rhombohedral nickel bromide (0001) with a tetragonal magnesium fluoride (110) overlayer, lattice match 2 / r2SCAN+rVV10 with HSE06 band edges / valence offset (film less substrate): -3.96 eV / conduction offset (film less substrate): 2.39 eV